DFT results

Within r²SCAN, rhombohedral GaSc₃O₆ in R-3 is found to have a lattice thermal conductivity along the most conductive direction at 300 K (BTE, r2SCAN) of 13.08 W m⁻¹ K⁻¹ and a r2SCAN gain in phonon thermal conductivity at 300 K with all elements monoisotopic of 0.25 %.